First-principles data

NiHf₂N₂ (space group P3̄m1, #164)
functional: r²SCAN, with independent particles
film's extinction coefficient k at 365 nm: 2.11
film's refractive index n at 365 nm: 2.18

Sc4SiTe3 (space group P2/c)
functional: r²SCAN+rVV10
formation energy: -1.25 eV per atom

Cu₃Se₂S (space group Cmcm, #63)
functional: r2SCAN
free path beyond which half of the heat is carried at 300 K by the Boltzmann equation in r2SCAN: 9.6 nm
share of the heat-carrying phonons' scattering that is by four-phonon collisions at 300 K by the Boltzmann equation in r2SCAN: 34.7 %

Ag2InGaTe2Se2 (space group C2)
functional: r2SCAN
density: 5.76 g/cm³
energy above competing phases: 24 meV/atom
cohesive energy: 3.00 eV/atom

Cd₃BeSe₄ (space group I4̄2m, #121)
functional: HSE06
calculated least direct gap: 2.03 eV

Ba₃SiO₅ (space group I4/mcm, #140)
functional: r2SCAN
shear modulus: 40 GPa
Young's modulus: 103 GPa

LaMoO3 (space group Pnma), temperature: 300
functional: Boltzmann equation in r²SCAN+U
remark: without scattering by spins
mean lattice thermal conductivity in r2SCAN+U at 300 K: 5.25 W/(m K)
lattice thermal conductivity in its worst direction at 300 K by the Boltzmann equation in r2SCAN+U: 5.04 W/(m K)
ratio of the best direction's lattice thermal conductivity to the worst's at 300 K by the Boltzmann equation in r2SCAN+U: 1.08

Cu₂InGaTe₄ (space group I4̄, #82), temperature: 300, mass of: Ga, mass: 27.0
functional: Boltzmann equation in r²SCAN+rVV10, with Ga's mass set to 27
share of the lattice thermal conductivity that is tunnelling between modes at 300 K by the Boltzmann equation in r2SCAN, with one element's mass changed: 0.89 %
share of the heat-carrying phonons' scattering that is by four-phonon collisions at 300 K by the Boltzmann equation in r2SCAN, with one element's mass changed: 16.8 %
free path beyond which half of the heat is carried at 300 K by the Boltzmann equation in r2SCAN, with one element's mass changed: 166.1 nm
lattice thermal conductivity along a at 300 K by the Boltzmann equation in r2SCAN, with one element's mass changed: 8.54 W/(m K)
lattice thermal conductivity along b at 300 K by the Boltzmann equation in r2SCAN, with one element's mass changed: 8.54 W/(m K)
lattice thermal conductivity along c at 300 K by the Boltzmann equation in r2SCAN, with one element's mass changed: 7.89 W/(m K)

Nd3Ga5SiO14 (space group P3)
functional: r2SCAN
static dielectric constant: 21.3

Ge₄Se₃S (space group P1̄, #2)
functional: Boltzmann equation in r²SCAN+D4
share of the lattice thermal conductivity that is tunnelling between modes at 300 K by the Boltzmann equation in r2SCAN: 3.00 %
mean lattice thermal conductivity at 300 K by the Boltzmann equation in r2SCAN: 3.88 W/(m K)
mean width of the phonons, as a share of their frequency, in r2SCAN with dispersion forces at 300 K: 1.0 %
lattice thermal conductivity in its worst direction at 300 K by the Boltzmann equation in r2SCAN: 1.37 W/(m K)
ratio of the lattice thermal conductivity in r2SCAN with dispersion forces at 300 K in the best direction to that in the worst: 5.14

Na₄NiO₄ (space group P1̄, #2)
functional: r²SCAN+U
bulk modulus: 59 GPa

Ti4SiN3 (space group P63/mmc)
functional: r2SCAN
formation energy: -1.62 eV per atom

YCuIn₂ (space group Cmcm, #63)
functional: Meep, on r²SCAN+rVV10
contrast of the mask's dense lines: 92.2 %
mask's difference in best focus between two pitches: 13.2 nm

CsK(ClO4)2 (space group R-3m), (10-14) surface
functional: r2SCAN
surface energy: 0.12 J/m²

K3Sb (space group P63/mmc)
functional: HSE06+D3
calculated least direct gap: 1.12 eV
density: 2.52 g/cm³
energy above competing phases: 25 meV/atom
measured: band gap 1.1 eV (α), density 2.35 g/cm³ (hexagonal, calculated density)

chalcopyrite LiAlTe₂
functional: strained cells' levels (r²SCAN, without spin-orbit coupling)
electrons' deformation potential: 2.5 eV

Mg₅Pd₂In₄ (space group Pbam, #55)
functional: r2SCAN
redness a* less yellowness b*: -4.0

Sr₃Pd₂ (space group R3̄, #148)
functional: r²SCAN+rVV10
plasma frequency along a: 2.01 eV
plasma frequency along b: 2.01 eV
plasma frequency along c: 2.60 eV
highest plasma frequency of any direction: 2.60 eV

ScTe₅ (space group Cmcm, #63)
functional: r²SCAN+rVV10
shear modulus: 12 GPa
Young's modulus: 31 GPa

pyrite-type SnO2 (space group Pa-3)
functional: Boltzmann equation in r²SCAN
share of the lattice thermal conductivity that is tunnelling between modes at 300 K by the Boltzmann equation in r2SCAN: 2.00 %
ratio of the best direction's lattice thermal conductivity to the worst's at 300 K by the Boltzmann equation in r2SCAN: 1.00
lattice thermal conductivity in its worst direction at 300 K by the Boltzmann equation in r2SCAN: 19.98 W/(m K)
mean width of the phonons, as a share of their frequency, at 300 K by the Boltzmann equation in r2SCAN: 1.00 %
mean lattice thermal conductivity at 300 K by the Boltzmann equation in r2SCAN: 19.98 W/(m K)
mean lattice thermal conductivity in r2SCAN at 300 K in grains of 20 nm: 6.8 W/(m K)
measured: SnO2 (P42/mnm): thermal conductivity 0.295 W/(cm K), or 29.5 W/(m K) (ceramic, 314.6 K, 98 wt% SnO2, bulk density 6.62 g/cm3)

(001) Ho₂Mg surface (space group I4/mmm, #139)
functional: r²SCAN+rVV10
surface energy: 1.06 J/m²

FeB-type TiSi
functional: r2SCAN
formation energy: -0.79 eV per atom
measured: formation enthalpy -39.2 kcal/mol (orthorhombic)

TiGeO₄ (space group Cmmm, #65)
functional: r2SCAN
lattice thermal conductivity along a at 300 K by the Boltzmann equation in r2SCAN: 12.87 W/(m K)
lattice thermal conductivity along b at 300 K by the Boltzmann equation in r2SCAN: 16.60 W/(m K)
lattice thermal conductivity along c at 300 K by the Boltzmann equation in r2SCAN: 27.53 W/(m K)
free path beyond which half of the heat is carried at 300 K by the Boltzmann equation in r2SCAN: 22.9 nm
mean lattice thermal conductivity with one isotope of each element at 300 K by the Boltzmann equation in r2SCAN: 19.31 W/(m K)
share of the heat-carrying phonons' scattering that is by four-phonon collisions at 300 K by the Boltzmann equation in r2SCAN: 6.5 %

Heusler Pd2MnAl (space group Fm-3m), (331) surface
functional: r2SCAN
work function: 4.31 eV